CuAgHfP2 (space group Cm) by r²SCAN => DOS near EF (about ±0.4 eV) 0.113 states/eV per atom, ΔE_mix vs. P-3m1 Cu2HfP2 and P-3m1 Ag2HfP2 32.58 meV per atom
ordered Rb0.75K0.25H (space group Pm-3m), neutral V_K center, supercell of 32 atoms by LDA => maximum spin magnetic moment on a single atom 0.021 μ_B